Simulation summary

Crystal  Space group  Case  Functional  Result
Cu2ZnSiS3Se  Cm, no. 8  (010) surface plane, 7.4 Å slab  PBEsol  calculated Eg (direct) 1.732 eV
Cr3Si-type V3Pt  -  Sb atom occupying a Pt lattice site (Sb_Pt), 1 out of 8  HSE12s  DOS within ~0.4 eV of EF 0.633 states/eV per atom